{"formula": "BiMgRbCl6", "sg": "No. 149", "case": "neutral Cl vacancy defect (v_Cl), 27 atoms/cell", "xc": "r2SCAN", "net spin moment of the cell [μB]": 1, "largest spin moment on one atom [μB]": 0.416}
{"formula": "AgCoMo6", "sg": "No. 200", "case": "neutral antisite Ag on the Co sublattice (Ag_Co), 32 atoms/cell", "xc": "HSE06", "remark": "doubtful", "net spin moment of the cell [μB]": 8.568, "largest spin moment on one atom [μB]": 2.280}
{"formula": "TiGeO4", "sg": "No. 109", "case": "neutral Ge vacancy defect (v_Ge), 48 atoms/cell", "xc": "r2SCAN", "remark": "doubtful: the moment doesn't fit the electron count, so bands are partly filled on this k-mesh", "net spin moment of the cell [μB]": 2.893, "largest spin moment on one atom [μB]": 0.767}
{"formula": "Al4Y4O11", "sg": "No. 6", "case": "neutral Al vacancy defect (v_Al) (5-fold site), 38 atoms/cell", "xc": "r2SCAN+D3(BJ)", "net spin moment of the cell [μB]": 1, "largest spin moment on one atom [μB]": 0.037}